DFT results

## N2H4 on the clean Ti-terminated TiN(111) surface, undissociated, 1.08 molecules/nm²
RPBE results
remark: the slab's magnetism is unchecked; at best metastable, as a reacted form is lower in r2SCAN+rVV10
minimum N-Ti distance between adsorbate N and surface Ti: 2.32 Å

## NO on Si/Ti-terminated Ti5Si3(0001)
rev-vdW-DF2 results
remark: the program warned about an electronic state
nearest surface Ti distance from adsorbate N: 1.86 Å
nearest surface Ti distance from adsorbate O: 2.12 Å
intramolecular N–O bond length of the adsorbed species: 1.37 Å